Within TASK on r²SCAN+rVV10 geometries, t-HfO₂(100) (space group P42/nmc) between Si-terminated CoSi₂(001) electrodes in short circuit (8 cation planes thick, clamped to the polar phase's lattice, pseudocubic indices, fourfold axis in the plane along the polar phase's long axis, fluorite-type CoSi2 strained to fit the film, abrupt single-domain model) (remark: not checked against measurements; the electrode is strained by up to 5.6%; the film's middle turned polar) is found to have a magnitude of the out-of-plane electric field in the film of 0.0 MV/cm. Within PBEsol ΔSCF on r²SCAN+rVV10 geometries, a C atom (in C2H5; bonded to 3 H and C) of reacted GaEt3 (split into C4H10FGa (with F from the slab, with no bond to the surface) and C2H5 (on Si)) on Si(100)-(2×1), with one F on each dimer atom (coverage 0.85 per nm²) (remark: not checked against measurements; other products may be lower) is found to have a ΔBE(C 1s) vs. C bonded to 3 H and C in GaEt3(g) of 0.13 eV. NH₂ on the bare copper (111) surface (not dissociated, surface concentration 1.14E14 cm-2) was studied in r²SCAN+rVV10, where its net atoms-in-molecules (Bader) charge on the adsorbate equals -0.44 e, its adsorbate-induced work-function shift, Δφ equals -0.46 eV and its absolute Hirshfeld spin moment of the adsorbate equals 0.00 Bohr magnetons. Within ωB97M-V/C-PCM//B3LYP-D4, H₃O⁺-assisted Si–O bond cleavage by HF in the low-k organosilicate cluster model Si(CH₃)(OH)₂-OSiH₃ in aqueous solution (microsolvated by 3 additional H2O, c(preassociated etchant) = 1 mol/L, associative path) (remark: this method missed its lab check) is found to have a Gibbs free energy barrier at 25 °C (largest rise from the reactants or any preceding minimum) of 60.5 kJ mol⁻¹ and a log10 of the reaction rate per bond in 1/s from the Eyring equation at 25 °C with the preassociated etchant complex at 1 M of 2.2. Al(CH3)2Cl2 adsorbed on Al-terminated γ-TiAl(110) was studied in rev-vdW-DF2 (remark: this method missed its lab check; some starts fell apart, so it may be short-lived), where its formation energy ΔEf with respect to solid aluminum and gaseous CH₄, HCl and H₂ equals -2.47 eV. Within scalar-relativistic PBE0, an isolated neutral Co–Kr atom pair (lowest electronic state found, relative to the separated-atom limit) (remark: not checked against measurements) is found to have a pair potential V(r) at r = 2 Å of 1.754 eV, a pair potential V(r) at r = 2.2 Å of 0.876 eV, a pair potential V(r) at r = 2.4 Å of 0.516 eV, a pair potential V(r) at r = 2.6 Å of 0.358 eV and a pair potential V(r) at r = 2.8 Å of 0.287 eV. An O atom (bonded to 1 Ga and 2 Zn at 1.82 to 1.97 Å) in amorphous Ga-Zn oxide (Ga:Zn = 2:1) (defect-free, quenched sample 1) was studied in HSE06 on r²SCAN geometries (remark: such values missed their lab check; a learned potential made the glass; the sign means little, as η is near 1), where its ¹⁷O quadrupole coupling constant (C_Q) equals -3.71 MHz. the reaction CHCO* → CHC* + O* on Ir(211) was studied in rev-vdW-DF2 (remark: this method missed its lab check), where its Ea from the adsorbed reactant equals 1.63 eV. an isolated pair of neutral Mg and Ga atoms (lowest electronic state found, relative to the separate atoms) was studied in scalar-relativistic ωB97M-V (remark: not checked against measurements), where its pair potential V(r) at r = 1.1 Å equals 40.36 eV, its pair potential V(r) at r = 1.2 Å equals 27.76 eV, its pair potential V(r) at r = 1.3 Å equals 19.67 eV, its pair potential V(r) at r = 1.4 Å equals 14.21 eV, its pair potential V(r) at r = 1.5 Å equals 10.38 eV and its pair potential V(r) at r = 1.6 Å equals 7.636 eV. Within PBEsol ΔSCF on r²SCAN+rVV10 geometries, a surface Ta atom (bonded to 5 N, and to C of the adsorbate; 0.5 Å below the adsorbate-free surface's top heavy atom) beside reacted acetylacetone (enol) (split into C5H7O (on Ta) and OH (on Ta)) on TaN(100) (cubic, clean, distorted) (coverage 0.65 × 10¹⁴ cm⁻²) (remark: its lab check passed, but had no case like this; the thin slab distorts; the surface is metastable, as it has a lower form; the slab is probably too thin, so it may be 0.4 eV off; its calibration, in a metal, may not carry over; other products may be lower) is found to have an EB(Ta 4f7/2) (EF = 0, calibrated to one experimental line) of 23.34 eV. Within HSE06 on r²SCAN geometries, an In atom (bonded to 5 O; 3.48 Å from the defect) at an O vacancy holding one H (charge +1; as H on metal; the missing O was bonded to 2 In and 2 Ga; nearest metals Ga at 1.8 Å, Ga at 2.2 Å, In at 2.3 Å, In at 2.7 Å and Ga at 3.5 Å) in amorphous In-Ga oxide (In:Ga = 1:2) (remark: such values missed their lab check, which had only other elements; a learned potential made the glass; includes a lasting rearrangement of the glass) is found to have a nuclear quadrupole interaction constant C_Q(¹¹⁵In) of 405 MHz. a single Ir atom adsorbed on Co(0001) was studied in transition-state theory on RPBE (remark: the same calculation in r2SCAN+rVV10 missed its lab check on barriers), where its per-path rate constant for hopping in the lowest-barrier direction at 25 °C equals 5.6e+09 s⁻¹, its per-path rate constant for hopping in the lowest-barrier direction at 100 °C equals 1.8e+10 s⁻¹ and its per-path rate constant for hopping in the lowest-barrier direction at 250 °C equals 6.8e+10 s⁻¹.